Compound & Symmetry & Case & Theory & Remark & Result & measured \\
\hline
GaAl4As4Sb & No. 44 & (001)-plane biaxial strain: +1.5% & DFT-r2SCAN & - & reciprocal of the direction-averaged inverse hole effective mass 0.244 m_e; strain energy 3.638 meV/atom; average in-plane stress (tensile positive) 1.617 GPa & - \\
CaIrO3-type Al2O3 & Cmcm & at 4.5 GPa & DFT-r2SCAN & - & reciprocal of the direction-averaged inverse hole effective mass 1.063 m_e & - \\
okayamalite (Ca2B2SiO7) & - & -1% uniaxial deformation along [100] & DFT (LDA) & doubtful & reciprocal of the direction-averaged inverse hole effective mass 3.372 m_e & - \\
C16H22Br6F2As2Sn & No. 2 & - & rVV10 & doubtful & reciprocal of the direction-averaged inverse hole effective mass 2.959 m_e & - \\
discandium trisulfide (Sc2S3) & No. 70 & pressurized to 1 GPa & DFT-r2SCAN & - & reciprocal of the direction-averaged inverse hole effective mass 0.472 m_e & - \\
C2HgN2 & I-42d & at 6 GPa & r²SCAN+D3(BJ) & - & reciprocal of the direction-averaged inverse hole effective mass 2.532 m_e & - \\
CaMg5As4 & No. 164 & (0001)-plane biaxial strain: +1% & LMBJ & - & reciprocal of the direction-averaged inverse hole effective mass 0.297 m_e & - \\
InAl5As3P3 & No. 156 & - & GLLB-SC & - & reciprocal of the direction-averaged inverse hole effective mass 0.326 m_e & - \\
SnGeSTe & Pm & - & DFT-PBEsol & - & reciprocal of the direction-averaged inverse hole effective mass 0.268 m_e & - \\
CuAgC8N6 & Cm & - & rev-vdW-DF2 & doubtful & reciprocal of the direction-averaged inverse hole effective mass 2.154 m_e & - \\
foordite tin niobate & - & under uniaxial strain of -3.6% in the [100] direction, other dimensions fixed & DFT-PBEsol & - & reciprocal of the direction-averaged inverse hole effective mass 0.712 m_e; strain energy 10.96 meV/atom; uniaxial normal stress (compression negative) -7.209 GPa & - \\
RbKTiCl6 & No. 82 & in the unit cell of RbKZrCl6 & DFT-r2SCAN & doubtful & reciprocal of the direction-averaged inverse hole effective mass 3.134 m_e & - \\
lutetium oxide bromide (LuOBr) & No. 59 & - & HLE17 & doubtful & reciprocal of the direction-averaged inverse hole effective mass 2.321 m_e & - \\
alpha-stannous selenide & No. 62 & sheared by +2.25% between the [100] and [001] axes & SG4 & - & reciprocal of the direction-averaged inverse hole effective mass 0.280 m_e & unstrained SnSe (orthorhombic, Pnma): hole mass 0.15 m_e (density-of-states) \\
MgAg2MnO4 & P2/m & - & DFT-r2SCAN & - & reciprocal of the direction-averaged inverse hole effective mass 0.813 m_e; maximum local spin moment 2.682 Bohr magnetons & - \\
Si2GeC3 & Cm & +1.6% biaxial strain in the (100) plane, other dimensions held & DFT-PBEsol & - & reciprocal of the direction-averaged inverse hole effective mass 0.661 m_e; strain energy 8.840 meV/atom; average in-plane stress (tensile positive) 8.550 GPa & - \\
CH7P7O4 & Pc & +2% biaxial strain in the (100) plane & rVV10 & - & reciprocal of the direction-averaged inverse hole effective mass 1.085 m_e; strain energy 0.854 meV/atom; average in-plane stress (tensile positive) 0.494 GPa & - \\
Sr3CaZn4O8 & No. 6 & - & vdW-DF2 & doubtful & reciprocal of the direction-averaged inverse hole effective mass 1.290 m_e & - \\
GaAl7P2As6 & No. 6 & (100)-plane biaxial strain: +1% & DFT-PBEsol & - & reciprocal of the direction-averaged inverse hole effective mass 0.251 m_e; strain energy 1.784 meV/atom; average in-plane stress (tensile positive) 1.299 GPa & - \\
C16H24B2P2 & No. 2 & pressurized to 2 GPa & r²SCAN+D3(BJ) & - & reciprocal of the direction-averaged inverse hole effective mass 1.578 m_e & - \\
BaAlGeH & No. 156 & - & DFT (LDA) & - & reciprocal of the direction-averaged inverse hole effective mass 0.633 m_e & - \\
CaGe2S3 & No. 164 & - & r²SCAN+SOC & - & reciprocal of the direction-averaged inverse hole effective mass 0.206 m_e & - \\
Pb2LaBiO6 & No. 12 & - & DFT-PBEsol & - & reciprocal of the direction-averaged inverse hole effective mass 1.237 m_e; shear modulus (VRH average) 37.86 GPa; Hill-averaged Young's modulus 99.24 GPa; VRH Poisson's ratio 0.311; polycrystalline P-wave velocity 3.960 km/s & - \\
Li2MnSnSe4 & No. 82 & (110)-plane biaxial strain: +3% & DFT-r2SCAN & doubtful & reciprocal of the direction-averaged inverse hole effective mass 0.851 m_e & - \\
Tl2O & R-3m & +1.5% uniaxial strain along [11-20] & rev-vdW-DF2 & - & reciprocal of the direction-averaged inverse hole effective mass 0.164 m_e; strain energy 0.518 meV/atom; uniaxial normal stress (compression negative) 0.555 GPa & - \\
Cs2GeClBr3 & Immm & -2% biaxial strain in the (001) plane & DFT-r2SCAN & - & reciprocal of the direction-averaged inverse hole effective mass 0.157 m_e; strain energy 4.933 meV/atom; average in-plane stress (tensile positive) -1.053 GPa & - \\
C5FeO5 & No. 15 & (001)-plane biaxial strain: +1% & rVV10 & doubtful & reciprocal of the direction-averaged inverse hole effective mass 5.983 m_e & - \\
scheelite-type lutetium vanadate & No. 88 & - & DFT-PBEsol & doubtful & reciprocal of the direction-averaged inverse hole effective mass 2.005 m_e & - \\
Sr5Bi2OTe & No. 123 & pressurized to 1.5 GPa & DFT-r2SCAN & - & reciprocal of the direction-averaged inverse hole effective mass 0.214 m_e & - \\
BaSiSe3 & No. 12 & - & PBEsol+D3(BJ) & doubtful & reciprocal of the direction-averaged inverse hole effective mass 1.050 m_e & - \\
high-temperature hexagonal barium aluminum oxide & - & +2.4% uniaxial deformation along [0001] & DFT-PBEsol & doubtful & reciprocal of the direction-averaged inverse hole effective mass 1.903 m_e & - \\
MgHgGe2P4 & No. 82 & - & DFT-PBEsol & - & reciprocal of the direction-averaged inverse hole effective mass 0.229 m_e; 50th-percentile optical transition energy 3.431 eV & - \\